r²SCAN gives a (001)-oriented surface of orthorhombic ScGe (Cmcm, No. 63) a γ$_{surf}$ of 1.26 J/m².
r²SCAN predicts that a (111)-oriented surface of Heusler LiNi$_2$Ge (spin polarisation off) has a γ$_{surf}$ of 1.28 J/m².
r²SCAN gives a (010)-oriented surface of monoclinic Ag$_{24}$Sb$_7$PS$_{32}$ (Cm, No. 8) (remark: perhaps lowered by a distortion) a γ$_{surf}$ of 0.39 J/m².
r²SCAN predicts that a (10-11)-oriented surface of Mg$_2$Ni$_3$Si Laves phase (spin polarisation off) has a γ$_{surf}$ of 1.89 J/m².
r²SCAN gives a (310)-oriented surface of half-Heusler HoPtSb a γ$_{surf}$ of 1.36 J/m².
r²SCAN gives a (01-12)-oriented surface of rhombohedral Li$_8$In$_3$ (R-3m, No. 166) a γ$_{surf}$ of 0.63 J/m².
r²SCAN predicts that the (0001) surface of La2Ni12P7 (P-6) (no spin) has a γ$_{surf}$ of 1.31 J/m².
r²SCAN gives a (20-21)-oriented TmNi3Ga2 surface (#191) (treated as non-magnetic) a γ$_{surf}$ of 1.71 J/m².